According to harmonic transition-state theory on optB88-vdW//rev-vdW-DF2, the decomposition of adsorbed Rh(cyclo[CCHCHCHCH])(CO)$_{2}$ to adsorbed Rh(CO)$_{2}$ and adsorbed cyclo[CCHCHCHCH] on the Al/Rh termination of RhAl(110) (remark: the same calculation in rev-vdW-DF2 missed its lab check on barriers; an adsorbate's ring lies on the surface, and has nearly left its metal; the barrier may be too low, as DFT didn't follow the whole path) has a log10 k$_{fwd}$ (s⁻¹) at 200 °C of 2.3, a log10 k$_{fwd}$ (s⁻¹) at 300 °C of 4.4 and a log10 k$_{fwd}$ (s⁻¹) at 400 °C of 5.8.
According to harmonic transition-state theory on optB88-vdW//rev-vdW-DF2, the reaction Mo((CH3)3CN)2(N(CH3)2)2* → Mo((CH3)3CN)2(N(CH3)2)* + N(CH3)2* on Si-terminated Mo5Si3(110) (remark: the same calculation in rev-vdW-DF2 missed its lab check on barriers; the barrier may be far too high, as the top wasn't joined to the reactant; no saddle, as the path falls straight to the products) has a log10 k$_{fwd}$ (s⁻¹) at 200 °C of 7.9, a log10 k$_{fwd}$ (s⁻¹) at 300 °C of 8.6, a log10 k$_{fwd}$ (s⁻¹) at 400 °C of 9.1, a 300 °C reverse rate constant per site at unit coverages, log10(k/s⁻¹) of -2.0 and a log10 of the reactive sticking coefficient at 300 °C of 0.0.
At the harmonic transition-state theory on rev-vdW-DF2 level, the reaction Ir(EtCp)(cod)* + O* → Ir(cyclo[CCH2CH2CHCHCH2CH2CH])(EtCp)* + OH* on Ir(211) precovered with 7.7 O per nm² (1.82 nm² cell, cod: 1,5-cyclooctadiene) (remark: this method missed its lab check on clean surfaces' barriers; may be too fast, as any rise to the separated fragments isn't counted) shows a log10 of the forward rate constant in s⁻¹ at 200 °C, per site at unit coverages of -1.1, a log10 of the forward rate constant in s⁻¹ at 300 °C, per site at unit coverages of 1.4 and a log10 of the forward rate constant in s⁻¹ at 400 °C, per site at unit coverages of 3.2.
At the harmonic transition-state theory on r2SCAN+rVV10//rev-vdW-DF2 level, Al(C$_{2}$H$_{5}$)$_{3}$Cl(ads) → Al(C$_{2}$H$_{5}$)$_{2}$Cl(ads) + C$_{2}$H$_{5}$(ads) on η2-phase CuAl(001), Al/Cu-terminated, Miller indices referred to axes b < c < a (remark: the same calculation in rev-vdW-DF2 missed its lab check on barriers) shows a log10 k$_{fwd}$ (s⁻¹) at 200 °C of 6.9, a log10 k$_{fwd}$ (s⁻¹) at 300 °C of 7.8, a log10 k$_{fwd}$ (s⁻¹) at 400 °C of 8.4 and a 300 °C reverse rate constant per site at unit coverages, log10(k/s⁻¹) of 0.9.
According to harmonic transition-state theory on RPBE//rev-vdW-DF2, the reaction HfH(NH2)CpCl2* → HfH(NH2)CpCl* + Cl* on Hf/N-terminated HfN(100) has a log10 k$_{fwd}$ (s⁻¹) at 200 °C of 9.2, a log10 k$_{fwd}$ (s⁻¹) at 300 °C of 9.7, a log10 k$_{fwd}$ (s⁻¹) at 400 °C of 10.1 and a 300 °C reverse rate constant per site at unit coverages, log10(k/s⁻¹) of 6.4.
According to harmonic transition-state theory on RPBE//rev-vdW-DF2, the reaction Ni(dmap)2* → Ni(CH3N(CH3)CH2C(CH3)O)(dmap)* + H* on Al/Ni-terminated NiAl(110) precovered with 1.2 dmap per nm² (1.64 nm² cell, dmap: 1-dimethylamino-2-propoxide) (remark: the layer has a lower arrangement that the search missed; the search may have missed a lower arrangement of the layer; may be too fast, as any rise to the separated fragments isn't counted; the reactant is unbound in this method, so this means little) has a log10 k$_{fwd}$ (s⁻¹) at 200 °C of -0.5, a log10 k$_{fwd}$ (s⁻¹) at 300 °C of 2.0 and a log10 k$_{fwd}$ (s⁻¹) at 400 °C of 3.7.
According to harmonic transition-state theory on RPBE//rev-vdW-DF2, CH$_{2}$CO* → CHCO* + H* on Cu(111) (remark: the reactant is unbound in this method, so this means little) has a log10 k$_{fwd}$ (s⁻¹) at 200 °C of 2.8, a log10 k$_{fwd}$ (s⁻¹) at 300 °C of 4.5 and a log10 k$_{fwd}$ (s⁻¹) at 400 °C of 5.7.
According to harmonic transition-state theory on RPBE//rev-vdW-DF2, the surface reaction Si$_{2}$Cl$_{6}$(ads) → SiCl$_{2}$SiCl$_{3}$(ads) + Cl(ads) on Co/Si-terminated CoSi(100) initially covered with CO at 3.4 per nm² (1.17 nm² of surface per periodic cell) (remark: may be too fast, as any rise to the separated fragments isn't counted; the reactant is unbound in this method, so this means little) has a log10 k$_{fwd}$ (s⁻¹) at 200 °C of 11.8, a log10 k$_{fwd}$ (s⁻¹) at 300 °C of 11.9 and a log10 k$_{fwd}$ (s⁻¹) at 400 °C of 12.0.
According to harmonic transition-state theory on optB88-vdW//rev-vdW-DF2, the reaction chd* → cyclo[CH2CHCHCHCHCH]* + H* on Si/Ti-terminated C54-TiSi2(131) (axes a < b < c) (chd: 1,3-cyclohexadiene) (remark: the same calculation in rev-vdW-DF2 missed its lab check on barriers) has a log10 k$_{fwd}$ (s⁻¹) at 200 °C of 7.5, a log10 k$_{fwd}$ (s⁻¹) at 300 °C of 8.4, a log10 k$_{fwd}$ (s⁻¹) at 400 °C of 9.0, a 300 °C reverse rate constant per site at unit coverages, log10(k/s⁻¹) of 9.3 and a log10 of the reactive sticking coefficient at 300 °C of 0.0.
At the harmonic transition-state theory on rev-vdW-DF2 level, the reaction Rh(acac)(CO)2* → Rh(CO)2* + acac* on Rh(111) precovered with 7.6 CO per nm² (1.57 nm² cell, acac: acetylacetonate) (remark: this method missed its lab check on clean surfaces' barriers; the barrier may be far too high, as the path may not begin at the reactant's lowest pose; the barrier may be far too high, as the top wasn't joined to the reactant; no saddle, as the path falls straight to the products; may be too fast, as any rise to the separated fragments isn't counted) shows a log10 k$_{fwd}$ (s⁻¹) at 200 °C of -2.1, a log10 k$_{fwd}$ (s⁻¹) at 300 °C of 0.2, a log10 k$_{fwd}$ (s⁻¹) at 400 °C of 1.9 and a log10(reaction probability per collision from the gas) at 300 °C, site blocking by the layer ignored of 0.0.
According to harmonic transition-state theory on RPBE//rev-vdW-DF2, the reaction SiH2Cl* → SiHCl* + H* on Si/Ti-terminated Ti5Si3(0001) (remark: the program warned about an electronic state) has a log10 k$_{fwd}$ (s⁻¹) at 200 °C of 7.8, a log10 k$_{fwd}$ (s⁻¹) at 300 °C of 8.7, a log10 k$_{fwd}$ (s⁻¹) at 400 °C of 9.4 and a 300 °C reverse rate constant per site at unit coverages, log10(k/s⁻¹) of 2.2.
At the harmonic transition-state theory on optB88-vdW//rev-vdW-DF2 level, the formation of 2 NH$_{2}$* from N$_{2}$H$_{4}$* on Mo(321) at a precoverage of 9.0 CO nm⁻² (1.11 nm² of surface per periodic cell) (remark: the same calculation in rev-vdW-DF2 missed its lab check on clean surfaces' barriers; the layer rearranges into a lower form than its reference; the layer has a lower arrangement that the search missed; counts from the reactant's rearranged layer; the search may have missed a lower arrangement of the layer) shows a log10 k$_{fwd}$ (s⁻¹) at 200 °C of 10.2, a log10 k$_{fwd}$ (s⁻¹) at 300 °C of 10.8 and a log10 k$_{fwd}$ (s⁻¹) at 400 °C of 11.2.